First-principles data

1. [Co(C2H2O2S)(H2O)4](aq), octahedral, quartet, ligand bound by 1 carboxyl O and 1 thiol S; ligand, in any protonation state: thioglycolate: B3LYP-D4/C-PCM with no outer waters Co–O_carboxyl bond distance 2.087 Å, bond length from Co to the ligand's thiol S 2.323 Å, shortest Co–O_w bond distance 2.187 Å, length of the longest cobalt–water bond 2.234 Å